First-principles data

Task: estimate the r2SCAN result for orthorhombic SrFeOSe [Cmc2_1].
Answer: electron effective mass for density of states calculations 1.3 m0, effective conduction band density of states (300 K) 3.8e+19 per cm³, CB1–CB2 separation within the CBM spin channel 0.21 eV, hole effective mass mp* 14 m0, valence-band density-of-states effective mass 20 m0 and effective DOS Nv (T = 300 K) 2.2e+21 per cm³

Task: estimate the HSE06 result for CsSrPSe4 [P21/m].
Answer: theoretical Eg (direct) 2.52 eV and bandgap calculated with spin–orbit coupling (SOC) 2.50 eV

Task: estimate the r2SCAN result for BaRu4Si4 [P42/n].
Answer: plasma frequency ωp 2.82 eV, RMS Fermi velocity 3.33 ×10⁵ m/s, bulk resistivity × electron mean free path 21.2 ×10⁻¹⁶ Ω m², lowest plasma frequency ωp 1.18 eV, maximum Drude plasma frequency 4.59 eV and figure of merit ρλ along the optimal transport axis 7.99 ×10⁻¹⁶ Ω m²

Q: What does r2SCAN give for CoIr2Te6 [C2/m]?
A: The ρλ along the worst axis is 97.4 ×10⁻¹⁶ Ω m² and the transport spin polarization is 60 %.

Task: estimate the r2SCAN result for TiNiAs2 [Pnma].
Answer: ΔEf -0.65 eV/atom

Task: estimate the r2SCAN+U+rVV10 result for monoclinic KNaMnCl4 [P2_1/m].
Answer: nearest-neighbour bond length d(Mn–Cl) 2.33 Å, nearest-neighbour bond length d(Na–Cl) 2.79 Å and nearest-neighbour bond length d(K–Cl) 3.00 Å

Q: What does r2SCAN give for orthorhombic IrPtAl2 [Cmmm]?
A: The volume per atom is 13.9 Å³/atom.

Q: What does r2SCAN give for Ca2Mg3Sn4 [Cmce]?
A: The average volume of calcium atoms by Bader partitioning is 16.2 Å3, the average volume of magnesium atoms by Bader partitioning is 7.9 Å3 and the average volume of tin atoms by Bader partitioning is 45.1 Å3.